## monoclinic InMg2AgSe4 (space group Cm, no. 8)
derived from AMSET without the carriers' screening of phonons (r²SCAN's bands fitted to HSE06's, with spin-orbit coupling), and from the phonons' Boltzmann equation (r²SCAN+rVV10) results
dimensionless figure of merit at 900 K, optimised over electron concentration, with the phonon thermal conductivity scaled from 300 K: 0.7